Calculated properties

## potassium gallium sulfide KGaS2 in No. 140
DD-PBE0+SOC results
calculated bandgap: 4.6 eV

## BiSbIn2O6 in No. 31, +2% strain along [001], no Poisson relaxation
optB88-vdW results
strain-induced change in total energy: 3.061 meV atom⁻¹
uniaxial normal stress (compression negative): 3.532 GPa